Simulation summary

[LDA] BaPbTi2O6 in Amm2 (remark: doubtful: it includes the strain energy of another functional's geometry): enthalpy of formation = -3.0 eV/atom